Calculated properties

At the HISS level, an O vacancy with added F near the interface of amorphous HfO2 on amorphous Al2O3 (5.0 Å into the amorphous Al2O3 from interface 1) (remark: one site in one model; includes a wider rearrangement of the stack; a lower state of another sort isn't counted; an unsure charge correction; a lower structure may be missing; not checked against measurements) shows a binding energy (positive if bound) relative to a free F atom (Fermi level at the VBM of amorphous HfO2) of 2.56 eV and a binding energy (positive if bound) relative to a free F atom (Fermi level at mid-gap of amorphous HfO2) of 5.74 eV.